DFT results

CmBr$_{2}$F in #160
functional: r2SCAN+rVV10
valence band effective density of states N$_{v}$ at room temperature: 2.3e+19 cm^-3
spacing between the uppermost valence band and the next one of like spin: 0.26 eV
energy separation between the spin-up and spin-down valence-band maxima: 0.15 eV

CrCu$_{2}$Rb$_{2}$S$_{4}$ in #132
functional: r²SCAN
valence band effective density of states N$_{v}$ at room temperature: 2.1e+19 cm^-3
spacing between the uppermost valence band and the next one of like spin: 0.00 eV
energy separation between the spin-up and spin-down valence-band maxima: 0.54 eV